First-principles data

Calculations on SrNiIn4 (space group #63) with r2SCAN yield a width of the hyperbolic range of photon energy of 0.00 eV, a chroma C* of 3, a lightness L* of 84.4, a redness a* of 1, a yellowness b* of 3 and a least plasma energy over polarisations of 4.03 eV.
Calculations on ScZr2In (space group #123) with r2SCAN yield a width of the hyperbolic range of photon energy of 0.00 eV, a chroma C* of 8, a lightness L* of 80.1, a redness a* of 5, a yellowness b* of 6 and a least plasma energy over polarisations of 2.71 eV.